Formula  Case  Theory  Remark  +2/0 transition level above the VBM of bixbyite In₂O₃ [eV]
Zn on In's site with added H near the interface of amorphous Al2O3 on bixbyite In2O3(001)  3.9 Å into the bixbyite In2O3 from interface 1  HISS  one site in one model; the same calculation in HSE06 missed its lab check  1.00